Calculated properties

## NaAuTe (P63mc)
PET-MAD-S 1.6 (machine-learned potential) results
remark: doubtful
G_VRH: 11.41 GPa
Hill-averaged Young's modulus: 30.86 GPa
elastic stiffness coefficient c11: 93.38 GPa
elastic stiffness coefficient c12: 62.07 GPa
elastic stiffness coefficient c13: 11.28 GPa
elastic stiffness coefficient c33: 31.19 GPa

## CaMg5As4 (P-3m1)
PET-OMAD-S (machine-learned potential) results
G_VRH: 29.28 GPa
Hill-averaged Young's modulus: 73.97 GPa
elastic stiffness coefficient c11: 97.77 GPa
elastic stiffness coefficient c12: 41.99 GPa
elastic stiffness coefficient c13: 27.35 GPa
elastic stiffness coefficient c33: 83.37 GPa

## CdSnPAs (I212121)
DFT-PBEsol results
G_VRH: 26.39 GPa
Hill-averaged Young's modulus: 68.90 GPa
Poisson's ratio (Hill): 0.305
longitudinal sound velocity v_l (polycrystalline): 4.227 km s⁻¹
aggregate shear-wave velocity V_S: 2.237 km s⁻¹
Θ_D (elastic): 249.6 K

## In2Ga2SbAs3 (R3m)
DFT-PBEsol results
G_VRH: 29.72 GPa
Hill-averaged Young's modulus: 75.88 GPa
elastic stiffness coefficient c11: 100.6 GPa
elastic stiffness coefficient c12: 37.14 GPa
elastic stiffness coefficient c13: 30.64 GPa
elastic stiffness coefficient c33: 111.7 GPa

## Zn2CdHgS3Se (Pm)
Stillinger-Weber (force field) results
G_VRH: 31.43 GPa
Hill-averaged Young's modulus: 82.11 GPa
maximum zone-centre phonon frequency ω_max of the modelled cell: 436.7 1/cm
ΔH_mix relative to Cd3HgS3Se (Pm) and Zn3HgS3Se (Pm): 2.346 meV per atom
Poisson's ratio (Hill): 0.306
longitudinal sound velocity v_l (polycrystalline): 4.500 km s⁻¹

## TaPt3 (Pm-3m)
SevenNet-l3i5 (machine-learned potential) results
G_VRH: 57.16 GPa
Hill-averaged Young's modulus: 160.4 GPa
elastic stiffness coefficient c11: 343.0 GPa
elastic stiffness coefficient c12: 241.8 GPa
elastic stiffness coefficient c44: 62.03 GPa
Poisson's ratio (Hill): 0.403

## ZnIn3SbTe4 (P1)
PET-OMat-S+D3(BJ) (machine-learned potential) results
G_VRH: 16.14 GPa
Hill-averaged Young's modulus: 40.68 GPa
Poisson's ratio (Hill): 0.260
longitudinal sound velocity v_l (polycrystalline): 2.944 km s⁻¹
aggregate shear-wave velocity V_S: 1.676 km s⁻¹
Θ_D (elastic): 172.1 K

## Sc2CuAg (P4/mmm)
MACE-MPA-0 (machine-learned potential) results
G_VRH: 36.42 GPa
Hill-averaged Young's modulus: 93.77 GPa
elastic stiffness coefficient c11: 110.4 GPa
elastic stiffness coefficient c12: 52.62 GPa
elastic stiffness coefficient c13: 56.55 GPa
elastic stiffness coefficient c33: 108.9 GPa

## Sc2Ni2Pb (Immm)
PET-OMat-S (machine-learned potential) results
G_VRH: 20.89 GPa
Hill-averaged Young's modulus: 58.36 GPa
Poisson's ratio (Hill): 0.397
longitudinal sound velocity v_l (polycrystalline): 3.987 km s⁻¹
aggregate shear-wave velocity V_S: 1.649 km s⁻¹
Θ_D (elastic): 212.3 K

## BaSrSi4 (C2221)
PET-OMAD-S (machine-learned potential) results
G_VRH: 32.99 GPa
Hill-averaged Young's modulus: 82.63 GPa
maximum zone-centre phonon frequency ω_max of the modelled cell: 394.2 1/cm
ΔH_mix relative to BaSi2 (P4332) and SrSi2 (P4332): -0.093 meV per atom
Poisson's ratio (Hill): 0.252
longitudinal sound velocity v_l (polycrystalline): 5.037 km s⁻¹

## Cu2HfBr6 (R-3)
DFT-PBEsol results
G_VRH: 8.72 GPa
Hill-averaged Young's modulus: 22.55 GPa
elastic stiffness coefficient c11: 33.64 GPa
elastic stiffness coefficient c12: 11.63 GPa
elastic stiffness coefficient c13: 9.58 GPa
elastic stiffness coefficient c33: 34.54 GPa

## AlPSe4 (I-4)
PET-OMAD-S (machine-learned potential) results
G_VRH: 12.14 GPa
Hill-averaged Young's modulus: 30.10 GPa
elastic stiffness coefficient c11: 34.25 GPa
elastic stiffness coefficient c12: 2.13 GPa
elastic stiffness coefficient c13: 20.85 GPa
elastic stiffness coefficient c33: 33.89 GPa

## CdHg2In3Sb3S3 (Cm)
PET-OMAD-S+D3(BJ) (machine-learned potential) results
G_VRH: 14.93 GPa
Hill-averaged Young's modulus: 40.64 GPa
maximum zone-centre phonon frequency ω_max of the modelled cell: 294.6 1/cm
ΔH_mix relative to CdInSbS (R3m) and HgInSbS (R3m): -0.169 meV per atom
Poisson's ratio (Hill): 0.361
longitudinal sound velocity v_l (polycrystalline): 3.301 km s⁻¹

## Fe6Co4MnNi (C2/m)
PET-OMat-S (machine-learned potential) results
G_VRH: 71.47 GPa
Hill-averaged Young's modulus: 186.9 GPa
Poisson's ratio (Hill): 0.308
longitudinal sound velocity v_l (polycrystalline): 5.560 km s⁻¹
aggregate shear-wave velocity V_S: 2.931 km s⁻¹
Θ_D (elastic): 433.7 K

## CdHg3S2Te2 (R3m)
DFT (LDA) results
G_VRH: 14.42 GPa
Hill-averaged Young's modulus: 39.61 GPa
elastic stiffness coefficient c11: 76.11 GPa
elastic stiffness coefficient c12: 41.64 GPa
elastic stiffness coefficient c13: 37.18 GPa
elastic stiffness coefficient c33: 85.00 GPa

## Zr4SiGe7 (Cm)
PET-MAD-S 1.6 (machine-learned potential) results
G_VRH: 70.48 GPa
Hill-averaged Young's modulus: 172.7 GPa
maximum zone-centre phonon frequency ω_max of the modelled cell: 260.0 1/cm
ΔH_mix relative to ZrSi2 (Cmcm) and ZrGe2 (Cmcm): 7.078 meV per atom
Poisson's ratio (Hill): 0.225
longitudinal sound velocity v_l (polycrystalline): 5.380 km s⁻¹

## VNIF3 (P-1)
PET-MAD-S 1.6+D3(BJ) (machine-learned potential) results
G_VRH: 11.55 GPa
Hill-averaged Young's modulus: 29.11 GPa
Poisson's ratio (Hill): 0.260

## W3VN4 (Pm)
PET-MAD-S 1.6 (machine-learned potential) results
G_VRH: 94.64 GPa
Hill-averaged Young's modulus: 253.4 GPa
Poisson's ratio (Hill): 0.339
longitudinal sound velocity v_l (polycrystalline): 5.665 km s⁻¹
aggregate shear-wave velocity V_S: 2.797 km s⁻¹
Θ_D (elastic): 416.6 K

## FrCsBr2Cl2 (P-1)
DFT-PBEsol results
G_VRH: 4.71 GPa
Hill-averaged Young's modulus: 12.10 GPa
maximum zone-centre phonon frequency ω_max of the modelled cell: 241.5 1/cm
ΔH_mix relative to FrBrCl (C2/m) and CsBrCl (C2/m): 0.737 meV per atom
Poisson's ratio (Hill): 0.284
longitudinal sound velocity v_l (polycrystalline): 1.986 km s⁻¹

## Ga2SSe2 (Imm2)
PET-MAD-S 1.6+D3(BJ) (machine-learned potential) results
G_VRH: 23.61 GPa
Hill-averaged Young's modulus: 58.29 GPa
Poisson's ratio (Hill): 0.235
longitudinal sound velocity v_l (polycrystalline): 3.836 km s⁻¹
aggregate shear-wave velocity V_S: 2.259 km s⁻¹
Θ_D (elastic): 259.6 K

## anatase titanium(IV) oxide (I41/amd)
DFT-PBEsol results
G_VRH: 57.98 GPa
Hill-averaged Young's modulus: 158.0 GPa
elastic stiffness coefficient c11: 356.9 GPa
elastic stiffness coefficient c12: 155.8 GPa
elastic stiffness coefficient c13: 149.5 GPa
elastic stiffness coefficient c33: 194.0 GPa
lab value: TiO2 (phase not stated): shear modulus 113 GPa (polycrystal, 298 K), Young's modulus 276 GPa

## LaCuO2 (P63/mmc)
SevenNet-l3i5 (machine-learned potential) results
G_VRH: 24.68 GPa
Hill-averaged Young's modulus: 68.70 GPa
elastic stiffness coefficient c11: 146.2 GPa
elastic stiffness coefficient c12: 68.16 GPa
elastic stiffness coefficient c13: 82.37 GPa
elastic stiffness coefficient c33: 217.6 GPa

## AlNbO4 (aluminum orthoniobate) (C2/c)
PET-OMat-S (machine-learned potential) results
G_VRH: 57.15 GPa
Hill-averaged Young's modulus: 157.0 GPa
Poisson's ratio (Hill): 0.374
longitudinal sound velocity v_l (polycrystalline): 7.468 km s⁻¹
aggregate shear-wave velocity V_S: 3.354 km s⁻¹
Θ_D (elastic): 522.5 K

## RuSn (Pm-3m)
DFT-r2SCAN results
G_VRH: 66.31 GPa
Hill-averaged Young's modulus: 178.4 GPa
elastic stiffness coefficient c11: 326.4 GPa
elastic stiffness coefficient c12: 124.5 GPa
elastic stiffness coefficient c44: 49.74 GPa
Poisson's ratio (Hill): 0.345

## GaAl2N2P (P21)
PET-OMAD-S (machine-learned potential) results
G_VRH: 82.52 GPa
Hill-averaged Young's modulus: 207.6 GPa
Poisson's ratio (Hill): 0.258
theoretical Vickers hardness (H_v, empirical model): 12.46 GPa
longitudinal sound velocity v_l (polycrystalline): 8.157 km s⁻¹
aggregate shear-wave velocity V_S: 4.660 km s⁻¹

## Mg2CuInS4 (I-42m)
DFT-PBEsol results
G_VRH: 21.25 GPa
Hill-averaged Young's modulus: 57.55 GPa
elastic stiffness coefficient c11: 81.54 GPa
elastic stiffness coefficient c12: 59.28 GPa
elastic stiffness coefficient c13: 57.03 GPa

## Ti3SnC (Pm-3m)
PET-OMat-S (machine-learned potential) results
G_VRH: 45.16 GPa
Hill-averaged Young's modulus: 122.7 GPa
elastic stiffness coefficient c11: 199.8 GPa
elastic stiffness coefficient c12: 117.2 GPa
elastic stiffness coefficient c44: 47.93 GPa
Poisson's ratio (Hill): 0.359

## Sc2Zn2Sn (Cmmm)
PET-OMat-S (machine-learned potential) results
G_VRH: 42.24 GPa
Hill-averaged Young's modulus: 106.5 GPa
Poisson's ratio (Hill): 0.261
longitudinal sound velocity v_l (polycrystalline): 4.756 km s⁻¹
aggregate shear-wave velocity V_S: 2.704 km s⁻¹
Θ_D (elastic): 332.4 K

## TiCuSiP (P4/nmm)
PET-OMAD-S (machine-learned potential) results
G_VRH: 82.42 GPa
Hill-averaged Young's modulus: 206.2 GPa
elastic stiffness coefficient c11: 254.3 GPa
elastic stiffness coefficient c12: 114.4 GPa
elastic stiffness coefficient c13: 83.16 GPa
elastic stiffness coefficient c33: 191.2 GPa

## SrLaCu2As2 (P-3m1)
PET-OMat-S (machine-learned potential) results
G_VRH: 45.41 GPa
Hill-averaged Young's modulus: 111.6 GPa
elastic stiffness coefficient c11: 146.1 GPa
elastic stiffness coefficient c12: 39.50 GPa
elastic stiffness coefficient c13: 38.83 GPa
elastic stiffness coefficient c33: 100.9 GPa

## TlHfS2Cl (P21/m)
DFT-PBEsol results
G_VRH: 12.23 GPa
Hill-averaged Young's modulus: 32.18 GPa
Poisson's ratio (Hill): 0.316
longitudinal sound velocity v_l (polycrystalline): 2.689 km s⁻¹
aggregate shear-wave velocity V_S: 1.395 km s⁻¹

## Zr3Mg2 (R-3m)
EAM (force field) results
G_VRH: 23.26 GPa
Hill-averaged Young's modulus: 65.59 GPa
elastic stiffness coefficient c11: 195.4 GPa
elastic stiffness coefficient c12: 94.93 GPa
elastic stiffness coefficient c13: 72.40 GPa
elastic stiffness coefficient c33: 226.6 GPa